We ran r2SCAN on Y2Ir4GaGe3 (P-4m2) and found that its occupation n_4p per Ga atom is 2.2, its normalized first moment of the occupied Ga 4p projected density of states about E_F is -3.97 eV, its occupation n_4s per Ge atom is 1.3, its normalized first moment of the occupied Ge 4s projected density of states about E_F is -9.77 eV, its occupation n_4p per Ge atom is 2.8 and its normalized first moment of the occupied Ge 4p projected density of states about E_F is -4.25 eV.